O vacancy filled by one H in amorphous Al-Sn-Zn oxide, Al:Sn:Zn atomic ratio 1:2:4, site mean
functional: r2SCAN
remark: a learned potential made the glass; not checked against measurements; the RPA puts such levels lower in energy; some of its traps are shallow in r2SCAN, and may ionise in a larger cell; at some sites another trap is over 1 eV lower
charge-state transition level (1+/1−) under the CBM: -0.67 eV
EC − ε(+1/-1) after any downhill hop in each charge state: -0.69 eV

ferroelectric lithium niobate (space group R3c), F_O
functional: HSE06
remark: the host's gap is unsure; this method missed its lab check
charge-state transition level (1+/0) under the CBM: 0.60 eV

trigonal tellurium, B_i
functional: HSE06
remark: an unsure finite-size correction; a lower state may be missing; spin-orbit coupling matters here, and is left out; a charge may not be stable; this method missed its lab check
charge-state transition level (1+/0) under the CBM: 0.33 eV
charge-state transition level (0/1−) under the CBM: 0.18 eV

Cl on O's site in amorphous In-Ga-Zn oxide (In:Ga:Zn = 1:1:2), at an O site originally bonded to Ga at 1.88 Å, Zn at 2.02 Å, Zn at 2.07 Å, Zn at 2.08 Å
functional: r2SCAN
remark: a learned potential made the glass; not checked against measurements; one site in one model; one of its charges may have a lower form; may include the glass's own relaxation; in a larger cell the conduction band may take its electrons
charge-state transition level (1+/1−) under the CBM: -1.44 eV

Cl_O defect in a-In-Zn-O (In/Zn = 1/2), site: O, original bond lengths: O–Zn 1.96 and 2.03 Å, O–In 2.06 and 2.46 Å
functional: DD-PBE0
remark: a learned potential made the glass; not checked against measurements; one site in one model; one of its charges may have a lower form; the ion has left its site, so it's more like an interstitial near a neutral vacancy; includes a lasting rearrangement of the glass
charge-state transition level (1+/1−) under the CBM: -0.26 eV

Cl on O's site in amorphous In-Ga oxide (In:Ga = 2:1), at an O site originally bonded to Ga at 1.87 Å, Ga at 1.89 Å, In at 2.41 Å, In at 2.47 Å
functional: DD-PBE0
remark: a learned potential made the glass; not checked against measurements; one site in one model; one of its charges may have a lower form; includes a lasting rearrangement of the glass
charge-state transition level (1+/1−) under the CBM: -0.55 eV

O_i in a-In-Ga-Zn-O (In:Ga:Zn = 2:1:2), at a site where it rests at charge 0 as a peroxide ion, with O bonded to Ga at 1.97 Å, In at 2.24 Å, and O bonded to Zn at 1.98 Å, Zn at 2.00 Å, Zn at 2.43 Å
functional: r2SCAN
remark: a learned potential made the glass; not checked against measurements, and a related check on crystals missed; a single hole may be bound too weakly; one site in one model; includes a lasting rearrangement of the glass
charge-state transition level (0/1−) under the CBM: 0.39 eV
charge-state transition level (0/1−) referenced to the VBM: 0.72 eV

sinoite (disilicon dinitride oxide), Zn_i
functional: DD-RSH-CAM
remark: a lower state may be missing; a charge may not be stable; the carriers may be the host's own; the host's gap may be too wide; this method missed its lab check
charge-state transition level (2−/4−) under the CBM: 0.27 eV

N on O's site in amorphous In-Ga-Zn oxide (In:Ga:Zn = 2:3:1), at an O site originally bonded to Ga at 1.81 Å, Ga at 1.87 Å, In at 2.25 Å
functional: HSE06 (relaxed in HSE06)
remark: a learned potential made the glass; not checked against measurements, and a related check on crystals missed; one site in one model
charge-state transition level (1+/0) under the CBM: 0.65 eV
charge-state transition level (1+/1−) referenced to the VBM: 1.60 eV
charge-state transition level (1+/0) referenced to the VBM: 1.99 eV

interstitial O in amorphous InGaZnO4 of low density (4.75 g/cm³), at a site where it rests at charge 0 as a peroxide ion, with O bonded to Ga at 1.90 Å, In at 2.28 Å, and O bonded to Zn at 2.15 Å, In at 2.25 Å, In at 2.26 Å
functional: r2SCAN
remark: a learned potential made the glass; not checked against measurements, and a related check on crystals missed; a single hole may be bound too weakly; one site in one model; includes a lasting rearrangement of the glass; a lower form of another sort isn't counted
charge-state transition level (0/1−) under the CBM: 0.99 eV
charge-state transition level (1−/2−) under the CBM: 1.42 eV
charge-state transition level (0/1−) referenced to the VBM: 0.51 eV
charge-state transition level (1−/2−) referenced to the VBM: 0.08 eV

O interstitial in amorphous In-Zn-O (In:Zn = 5:1), at a site where it relaxes in charge state 0 to a peroxide ion, with O–In bonds of 2.19, 2.20 and 2.64 Å on one O and 2.13 and 2.29 Å on the other
functional: HSE06
remark: a learned potential made the glass; not checked against measurements, and a related check on crystals missed; a single hole may be bound too weakly; one site in one model; includes a lasting rearrangement of the glass; a lower form of another sort isn't counted
charge-state transition level (0/1−) under the CBM: 0.10 eV
charge-state transition level (0/1−) referenced to the VBM: 1.81 eV

H interstitial in amorphous Sn-Zn-O (Sn:Zn = 1:2), simulation cell of 154 atoms, sample ID 4
functional: HSE06
remark: a learned potential made the glass; not checked against measurements; the RPA puts such levels lower in energy
(+1/-1) CTL below the CBM (minimum-energy site for each charge, hydridic H only at -1): -0.96 eV
+1/-1 transition level depth below the conduction band edge, from the global-minimum site of each charge state: -0.66 eV